{"compound": "ordered Sn0.5Ge0.5O2", "space_group": "Pmn21", "system": "Bi at the Sn position (Bi(Sn)), 1-in-4 replacement", "method": "GGA-PBE", "a-axis lattice constant [angstrom]": 3.123, "b [angstrom]": 9.462, "unit-cell edge length c [angstrom]": 4.666, "average distance from the dopant site to its 6 nearest neighbors [angstrom]": 2.179, "relative change in mean atomic volume [%]": 3.539}
{"compound": "fcc copper", "system": "Al substitutional (Al(Cu)), 1-in-27 replacement", "method": "r²SCAN", "substitution energy E_sub [eV]": -0.6}
{"compound": "NiFe2NO", "space_group": "I4mm", "system": "(110) surface, thickness t = 7.9 Å", "method": "LDA", "calculated energy gap [eV]": 0.0}
{"compound": "PdPtTe2 (palladium platinum telluride)", "space_group": "C2/m", "system": "(001) surface, thickness t = 6.8 Å", "method": "GGA-PBE", "mean density of states in a window of roughly ±0.2 eV centred on EF [states/eV per atom]": 0.541}
{"compound": "TaMoN", "space_group": "P4/nmm", "system": "(100) surface, 4.6 Å film", "method": "vdW-DF2", "calculated energy gap [eV]": 0.0}
{"compound": "TaMoCN", "space_group": "P3m1", "system": "(11-20) surface, 8.8 Å film", "method": "revPBE", "remark": "doubtful: it includes the strain energy of another functional's geometry", "surface energy per unit area [J/m^2]": 2.3}
{"compound": "WMo", "space_group": "Cmmm", "system": "(010) surface, 11.2 Å film", "method": "GGA-PBEsol", "E_vac − EF [eV]": 4.7}
{"compound": "ordered In0.5Ga0.5AlO3", "space_group": "Cm", "system": "Si at the In position (Si(In)), 1-in-4 replacement", "method": "GGA-PBEsol", "substitution energy E_sub [eV]": -1.3}
{"compound": "Au-Ag compound AuAg", "system": "(11-20)-oriented slab, thickness of about 7 Å, with substitution of the outermost Ag by Pt", "method": "rSCAN", "remark": "doubtful", "mean density of states in a window of roughly ±0.2 eV centred on EF [states/eV per atom]": 0.322}
{"compound": "SnGeRhVTe6", "system": "sheet", "method": "r²SCAN", "magnetization M [Bohr magnetons per atom]": 0.2}
{"compound": "SnSi5 (tin silicide)", "space_group": "P3m1", "system": "(11-20) surface, H-terminated 8.0 Å slab", "method": "GGA-PBE", "E_surf with the bulk solid and H2 molecules as reference states [J/m^2]": 0.070}
{"compound": "Ruddlesden-Popper Ba2PbO4", "space_group": "I4/mmm", "system": "(001) surface, 6.6 Å film", "method": "GGA-PBEsol", "conduction band minimum below the vacuum level [eV]": 2.2}